Computed values

compound	space group	case	functional	volume per atom [Å3/atom]
FeNiO2	P4/mmm, No. 123	(001) in-plane biaxial strain of -1.5%	DFT-PBE	10